First-principles data

At the DFT (PBEsol) level, HgAu2SiS3Se in Cm (remark: doubtful) shows a lattice constant a of 8.313 Å, a lattice constant b of 7.751 Å, a lattice constant c of 6.858 Å and a mean distance from the Au site to its 4 nearest neighbours of 2.640 Å. At the PET-MAD-S 1.6 (machine-learned potential) level, Al5NbTi6 in P2/m (P = 8 GPa) shows a volume of 15.4 Å³/atom. At the hybrid DFT (HSE06) level, PtCu2Al4 in C2/m (remark: doubtful: the k-mesh, or the interpolation on it, may be too coarse) shows a density of states within about 0.2 eV of the Fermi level of 0.287 states/eV per atom. At the TASK level, IrCoPb2 in P4/mmm shows a net moment of 0.53 μB/atom. At the HSEsol level, Sc2InTe in R-3m shows an elastic constant C13 of 63.13 GPa, an elastic constant C33 of 104.4 GPa, an elastic constant C44 of 59.80 GPa, a Poisson's ratio (Hill average) of 0.303, a longitudinal speed of sound in a polycrystal of 4.438 km/s and a transverse speed of sound in a polycrystal of 2.359 km/s. At the DFT (r2SCAN) level, Hf3Zr2RuN6 in P3m1 shows a density of 10.48 g/cm³, a mean distance to the nearest neighbour of 2.195 Å, a lattice constant a of 3.177 Å, a lattice constant c of 16.37 Å and a mean distance from the Ru site to its 6 nearest neighbours of 2.396 Å. According to SevenNet-l3i5 (machine-learned potential), AlInCu2O4 in P2/m has an energy of formation of -1.55 eV/atom. At the M11 level, ordered Ba0.5Sr0.5O2 in C2/m (P = 12 GPa) shows a computed smallest direct gap of 9.424 eV.